Simulation summary

| Formula | Space group | Case | Theory | Distance from the C atom to its nearest neighbour, Te (charge +2) [Å] | Displacement of the C atom from the lattice site (charge +2) [Å] | Distance from the C atom to its nearest neighbour, Te (charge +1) [Å] | Displacement of the C atom from the lattice site (charge +1) [Å] | Distance from the C atom to its nearest neighbour, Zn (charge -2) [Å] | Displacement of the C atom from the lattice site (charge -2) [Å] |
|---|---|---|---|---|---|---|---|---|---|
| ZnTe | F-43m | C on Zn's site | HSE | 2.25 | 0.03 | 2.32 | 0.02 | 1.92 | 2.55 |